{"formula": "alpha-quartz SiO2", "sg": "P3221", "case": "Zn on Si's site, net spin 1 μB at charge -1 and 0 μB at charge -2", "xc": "DFT (r2SCAN)", "remark": "such barriers missed their lab check, and real ones can be far lower", "Eb (Marcus), hole capture, q = -2 [eV]": 1.25}
{"formula": "amorphous InGaZnO4 of low density (4.75 g/cm³)", "case": "O atom (bonded to 1 In, 1 Ga and 1 Zn; 3.54 Å from the defect) at interstitial H (charge -1; as a hydroxyl; nearest metals Ga at 2.3 Å, In at 2.6 Å, Zn at 3.0 Å, Ga at 3.1 Å and In at 3.1 Å)", "xc": "HSE06 on r²SCAN geometries", "remark": "such values missed their lab check; a learned potential made the glass; metals trap two of the electrons, and in HSE06 such forms are almost never as stable as charge +1", "¹⁷O quadrupole coupling constant (C_Q) [MHz]": 4.95}
{"formula": "Ru2Si", "sg": "Pnma", "case": "(001) top surface, current along [010], single crystal with fully diffuse surfaces", "xc": "r²SCAN + a Boltzmann size-effect model", "remark": "not checked against measurements; its bulk resistivity comes from a calculation that missed its lab check", "film resistivity ρ at t = 5 nm, T = 295 K [uOhm cm]": 33.8, "film resistivity ρ at t = 10 nm, T = 295 K [uOhm cm]": 29.8, "film resistivity ρ at t = 20 nm, T = 295 K [uOhm cm]": 27.8}
{"formula": "amorphous In-Ga-Zn-O (In:Ga:Zn = 1:2:1)", "case": "Zn atom (bonded to 4 O; to 5 O without the defect; 3.51 Å from the defect) at an O vacancy (charge 0; the missing O was bonded to 1 In, 2 Ga and 1 Zn; nearest metals Ga at 1.6 Å, In at 1.6 Å, Zn at 1.9 Å, Ga at 3.2 Å and Ga at 3.2 Å)", "xc": "DFT (r2SCAN)", "remark": "not checked against measurements; a learned potential made the glass; includes a lasting rearrangement of the glass; with the core hole its sign may differ", "initial-state contribution to the Zn 1s binding energy shift from the average over Zn atoms in the defect-free film [eV]": 0.04, "defect-induced initial-state shift in the Zn 1s binding energy of the same atom [eV]": 0.16}
{"formula": "H-capped Si(111) (one H per first-layer Si) functionalized with 2.6 F per nm² by displacement of H", "case": "recoil ejection of F from the surface, outward normal impulse on an outermost fluorine atom bound to 1 surface silicon atom, 1.15 nm² simulation cell at 0 K", "xc": "HSE06 on r²SCAN geometries", "remark": "the same calculation in r2SCAN missed its lab check on differences between elements' cohesive energies", "vertical dissociation energy for removing a neutral fluorine atom at fixed geometry [eV]": 5.69}
{"formula": "hydroxylated monoclinic HfO2(-111) slab carrying 2.3 bridging and 2.3 terminal OH groups per square nanometer", "case": "band of the O-H stretch of OH bonded to Hf (one mode per cell) at the reacting site before the step OH* + EtSH → SEt* + H2O, lateral cell size 1.3 nm²", "xc": "rev-vdW-DF2", "d_avg of the bonds involved in the stretching mode [Å]": 0.972}
{"formula": "elementary step CH3NC(CH3)(O)O* + * → CH3C(O)O* + CH3N* on Cu(111)", "xc": "optB88-vdW//rev-vdW-DF2", "remark": "the same calculation in rev-vdW-DF2 missed its lab check", "energy barrier for the surface reaction from the adsorbed initial state [eV]": 0.40}
{"formula": "decomposition of adsorbed Mo(C6H6)(CO)3 to adsorbed Mo(C6H6)(CO)2 and adsorbed CO on Mo(110) with 11.4 preadsorbed O atoms per nm²", "case": "simulation cell of 1.75 nm² in the surface plane", "xc": "rev-vdW-DF2", "remark": "this method missed its lab check on clean surfaces' barriers; the layer rearranges into a higher form than its reference, and a lower one may exist; the layer has a lower arrangement that the search missed", "energy barrier for the surface reaction from the adsorbed initial state [eV]": 0.35, "activation barrier for the back reaction starting from separately adsorbed products [eV]": 1.43}
{"formula": "4H-silicon carbide", "case": "silicon-site vacancy complexed with carbon on the silicon site (V_Si–C_Si), 4H polytype, charge -1, spin 3/2, on the hexagonal site of Si and the quasi-cubic site of Si, about Cs symmetry, nucleus: C with 3 Si at 1.83 Å, 3.63 Å from the atom with the most spin", "xc": "hybrid DFT (HSE06)", "¹³C isotropic hyperfine parameter a_iso [MHz]": 46.7, "anisotropic ¹³C HFC A_aniso (A∥ = A_iso + 2A_aniso) [MHz]": 15.6, "net spin within the atom's Voronoi cell [electrons]": 0.541, "site-projected net spin of s character (PAW sphere) [electrons]": 0.028, "p-orbital spin population in the atom's PAW sphere [electrons]": 0.270}
{"formula": "the reaction Al(CH3)Cl2* → AlCl2* + CH3* on Ru(0001)", "xc": "r²SCAN+rVV10//rev-vdW-DF2", "remark": "the same calculation in rev-vdW-DF2 missed its lab check; no saddle, as the path falls straight to the products", "maximum energy along the proposed reaction path, relative to the gas-phase reactant [eV]": -2.63}
{"formula": "bimolecular surface step from Al(CH3CH(CH2)CH3)2* + TaI5* to Al(CH3CH(CH2)CH3)2I* + TaI4* on Al3Ta(110) terminated by Al atoms", "xc": "optB88-vdW//rev-vdW-DF2", "remark": "this method puts whole depositions too far uphill", "surface reaction energy ΔE, each adsorbate in its own cell [eV]": -1.37}
{"formula": "the reaction CH2CH* + O* → C2H2* + OH* on W(110)", "xc": "RPBE//rev-vdW-DF2", "remark": "a lower path, on which other bonds change too, may exist", "energy barrier measured from the isolated adsorbed reactants [eV]": 1.40}
{"formula": "RhSi", "sg": "P213", "xc": "DFT (r2SCAN)", "remark": "not checked against measurements", "bulk ballistic conductance per unit area along [100] at 300 K [×10¹⁵ S/m²]": 0.0956}
{"formula": "formation of HCO* and OH* from HCOOH* on rhodium (111) precovered with CH2CHCH2 at an areal density of 3.0 × 10¹⁴ cm⁻²", "case": "simulation cell of 1.01 nm² in the surface plane", "xc": "rev-vdW-DF2", "remark": "not checked against measurements", "surface reaction energy ΔE, each adsorbate in its own cell [eV]": -0.24}
{"formula": "amorphous MoO3 with 4.1 OH/nm² (model of the native oxide on Mo)", "case": "MoCl5 adsorbed on a full inhibitor layer of aniline (bound by aniline + OH* → C6H6N* + H2O; 2.7 per nm²), less one molecule per cell,, lateral cell area: 1.46 nm²", "xc": "rev-vdW-DF2//r²SCAN+rVV10", "remark": "not checked against measurements; one patch of a glass that a learned potential made", "non-dissociative adsorption energy (negative if bound) [eV]": -1.66}
{"formula": "gas-phase reaction Sn(OtBu)4 + HF → SnF(OtBu)3 + tBuOH", "xc": "transition-state theory on ωB97M(2)//PBE0-D3(BJ)", "remark": "not checked against measurements; the reactants first form a complex; the barrier from the reactants' complex may be much higher", "log10 of the pseudo-first-order rate coefficient (s⁻¹) at 200 °C under 100 Pa of the co-reactant": 4.5, "log10 of the pseudo-first-order rate coefficient (s⁻¹) at 300 °C under 100 Pa of the co-reactant": 4.2, "log10 of the pseudo-first-order rate coefficient (s⁻¹) at 400 °C under 100 Pa of the co-reactant": 4.0}
{"formula": "B substituting for Si at the (110) twin boundary in MnP-type NiSi", "case": "one solute atom per 0.68 nm²", "xc": "RPBE", "remark": "not checked against measurements; the fracture surfaces are metastable", "change in Griffith work of interfacial separation per solute atom (Rice-Wang, negative if embrittling), solute kept at the site where cleavage finds it [eV]": -0.32}